GaN (P63mc), Sn_Ga at the PSF on the (11-20) plane, 1/2[1-101] shift, net charge +1 in units of the elementary charge by r²SCAN -> Bader charge on Sn at the site closest to the fault plane 2.02 e, dNN(Sn), site closest to fault plane 2.02 angstrom, net atomic charge of Sn from Bader analysis, far from the fault 2.05 e, shortest bond length of Sn in the bulk-like region away from the fault 2.042 angstrom
one Sn atom on freestanding graphene with a single C vacancy surrounded by 3 substitutional N atoms in place of its rim atoms, at its adsorption site by r2SCAN+rVV10 -> Bader effective charge of Sn, positive for electron loss 1.28 e, Sn magnetic moment (Hirshfeld) 0.00 Bohr magnetons, net spin moment 0 Bohr magnetons, shortest Sn-N distance 2.13 angstrom
amorphous SiO2 with one added Sn atom, defect charge +2, energetically preferred site of each cell, arithmetic mean over cells by r²SCAN (remark: a learned potential made the glass) -> Bader effective charge of Sn, positive for electron loss 1.57 e, net spin moment 0 Bohr magnetons
rutile SnO2 (P42/mnm), aluminum replacing tin paired with tantalum replacing tin (Al_Sn–Ta_Sn), in the q = 0 charge state by r²SCAN -> Bader charge on a single Sn atom at 4.7 Å from the defect centre 2.56 e, Bader charge on a single Sn atom at 4.9 Å from the defect centre 2.57 e